Calculated properties

Compound	Space group	System	Method	Remark	ΔEf [eV/atom]
Mo2S3Te	P2/m	sheet, 1 layer	rVV10	-	-0.66
tetragonal cesium silver gold chloride Cs2AgAuCl6	I4/mmm	-	SevenNet-l3i5+D3(BJ) (machine-learned potential)	-	-1.20
monoclinic nickel palladium boride Ni5Pd3B4	Cm	-	MACE-MPA-0 (machine-learned potential)	-	-0.19
triclinic PtTeSeS3	P-1	-	r²SCAN	doubtful: it includes the strain energy of another functional's geometry	-0.14
Ca4Pt2Pd	R-3m	-	HSE06	-	-0.83
orthorhombic calcium palladium antimonide CaPd2Sb	Pnma	-	LDA	doubtful: it includes the strain energy of another functional's geometry	-0.77
BaLaPd2P2	P-3m1	-	MACE-MPA-0 (machine-learned potential)	-	-1.15
orthorhombic Fe2LaAsN	Cmcm	-	MACE-MPA-0 (machine-learned potential)	-	-0.72
WCrB	Pnma	-	HSE06	doubtful: it includes the strain energy of another functional's geometry	-0.05
monoclinic SnCu2TeS2	Cc	-	PBEsol	-	-0.27
orthorhombic Sn2Pb8SeS5Te4	Amm2	-	PBEsol	-	-0.40
MgLa3Zn4	R-3m	-	r²SCAN	-	-0.28